Calculated properties

PtBiS in P213, (001) surface, 6.3 Å film | PET-MAD-S 1.6 (machine-learned potential) | surface energy per unit area: 0.46 J m-2
Zr2TiO6 in P42/mnm, (100) surface, 9.5 Å film | PET-MAD-S 1.6+D3(BJ) (machine-learned potential) | surface energy per unit area: 1.40 J m-2
Hf₃Si in Pm3̄m, (111) facet, 7.3 Å film | PET-OMAD-S (machine-learned potential) | surface energy per unit area: 1.72 J m-2
MgY2Ga2 in P4/mbm, (100) surface, 7.3 Å film | HISS+SOC (remark: doubtful: it includes the strain energy of another functional's geometry) | surface energy per unit area: 1.47 J m-2